First-principles data

Crystal; Symmetry; Functional; Remark; Formation energy per atom [eV per atom]; lab value
AlNbZrC; P63mc, #186; DFT-PBEsol; -; -0.66; -
MgY4Se7; Cm; DFT-r2SCAN; -; -2.06; -
Sn2SSeTe2; R3m; r2SCAN+rVV10; doubtful: it includes the strain energy of another functional's geometry; -0.04; -
beta1-Cu3Al; Fm-3m; vdW-DF3-opt2; doubtful: it includes the strain energy of another functional's geometry; -0.17; Cu3Al (phase not stated): formation enthalpy -16.8 kcal/mol (298 K)
ordered Mg0.75Hg0.25S; Cmmm, #65; r2SCAN-L; -; -1.17; -
ordered Si0.5Ge0.125Sn0.375; Cm, #8; DFT (LDA); doubtful: it includes the strain energy of another functional's geometry; 0.13; -
Pb5Sn3Rh4; P-43m, #215; r2SCAN-L; -; -0.15; -
ordered In0.5Al0.5Sb0.75As0.25; R3m, #160; DFT-PBEsol; -; -0.12; -
In2AlY6Mg3; Immm, #71; DFT-r2SCAN; -; -0.40; -
GaZn2; P-3m1, #164; r2SCAN-L; -; 0.07; -
ordered InP0.5Sb0.5; R3m, #160; DFT (LDA); -; -0.09; -
CdBe3Se2Te2; R3m, #160; r2SCAN+SOC; -; -0.60; -
PdK2F3Br; Amm2, #38; DFT-r2SCAN; -; -2.15; -
ZnBa2Si; R3m, #160; DFT-HSE06; -; -0.33; -
Pb2Si; P3m1, #156; SCAN; doubtful: it includes the strain energy of another functional's geometry; 0.32; -
Sr3Se2Te; P-3m1, #164; TM; -; -2.03; -
Ti2CSi; Pmc21; DFT-r2SCAN; -; -0.55; -
HfAu2; P6/mmm; r2SCAN+SOC; -; -0.51; -
ordered Cd0.25Hg0.75Te0.25Se0.75; Cm, #8; DFT-r2SCAN; -; -0.35; -
Pb2HfZrO6; R3; DFT-PBEsol; -; -2.51; -
SnNiPtLa; R3m, #160; vdW-DF-cx; -; -0.66; -
HfAg2Rb2S4; C222, #21; AM05; doubtful: it includes the strain energy of another functional's geometry; -0.99; -
Sn7SSe5Te; R3m, #160; DFT-PBEsol; -; -0.43; -
Al2ZrSr3O9; P-3m1, #164; MACE-MPA-0 (machine-learned potential); -; -2.97; -